Compound & Symmetry & System & Theory & Remark & E$_{surf}$ [J m⁻²] \\
\hline
LiTl$_2$GaF$_6$ (11$\bar{2}$0) & P$\bar{3}$m1, No. 164 & 8.8 Å film & HSE06 & - & 0.07 \\
Y$_2$MnGa$_3$ (10$\bar{1}$0) & P6$_3$/mmc, No. 194 & 4.8 Å film & r²SCAN+rVV10 & doubtful: it includes the strain energy of another functional's geometry & 1.26 \\
CsPdBr3 & C2/m & (010) surface, 5.4 Å film & mBEEF & doubtful: it includes the strain energy of another functional's geometry & 0.08 \\
VPd$_5$Au$_2$ (100) & I4/mmm, No. 139 & 9.8 Å film & HSE06 & doubtful: it includes the strain energy of another functional's geometry & 0.98 \\
VNi5 & Cmmm & (100) surface, 7.0 Å film & MEAM (force field) & - & 2.11 \\
Ta$_4$SnC$_2$As (11$\bar{2}$0) & P$\bar{6}$m2, No. 187 & 6.5 Å film & HSE06 & doubtful: it includes the strain energy of another functional's geometry & 2.31 \\
CsKNa2Te2 & P-3m1 & (10-10) surface, 4.6 Å film & AM05 & doubtful: it includes the strain energy of another functional's geometry & 0.42 \\
Ru$_4$Pt (10$\bar{1}$0) & P6$_3$/mmc, No. 194 & 7.0 Å film & r2SCAN & - & 2.74 \\
SrNiAl$_2$ (110) & Cmcm, No. 63 & 7.7 Å film & HSE06 & doubtful: it includes the strain energy of another functional's geometry & 1.06 \\
Pd2NiSn4 & R-3m & (10-11) surface, 7.2 Å film & PBEsol & - & 0.87 \\
CaLa2Zn & Immm & (001) surface, 18.4 Å film & PBEsol & - & 1.10 \\
PtNi$_4$CuAl$_4$ (010) & Amm2, No. 38 & 7.6 Å film & PBEsol & - & 1.98 \\
ZrTi2C3 & I4/mmm & (100) surface, 9.4 Å film & PET-OMat-S (machine-learned potential) & - & 2.94 \\
Cu$_2$SiTe$_3$ (010) & Cc, No. 9 & 6.2 Å film & MACE-MPA-0 (machine-learned potential) & - & 0.20 \\
SnTiO$_3$ (010) & P2$_1$/m, No. 11 & 7.5 Å film & PBEsol & - & 0.49 \\
YAg$_2$Al$_2$ (110) & P4/nmm, No. 129 & 8.5 Å film & PBEsol & - & 1.36 \\
In$_5$N$_2$PAs$_2$ (11$\bar{2}$0) & R3m, No. 160 & 7.9 Å film & BEEF-vdW & doubtful: it includes the strain energy of another functional's geometry & 0.34 \\
CuSbTe (100) & Pnma, No. 62 & 12.8 Å film & HSEsol & doubtful: it includes the strain energy of another functional's geometry & 0.34 \\
LaCo$_4$B$_4$ (001) & P4$_2$/n, No. 86 & 7.5 Å film & PBEsol & - & 2.63 \\
SrLaO$_4$ (010) & Cm, No. 8 & 8.1 Å film & r²SCAN+D3(BJ)-ATM & - & 0.91 \\
SrAg$_2$InGa (010) & Imm2, No. 44 & 8.9 Å film & PBEsol & - & 0.84 \\
Sc$_2$CoAl$_3$ (10$\bar{1}$0) & P6$_3$/mmc, No. 194 & 4.5 Å film & HSE06 & doubtful: it includes the strain energy of another functional's geometry & 1.55 \\
MoPd$_2$ (100) & Cmcm, No. 63 & 4.1 Å film & HSE06 & doubtful: it includes the strain energy of another functional's geometry & 2.31 \\
NbRhAu & I4mm & (110) surface, 11.9 Å film & r²SCAN+D3(BJ) & - & 2.07 \\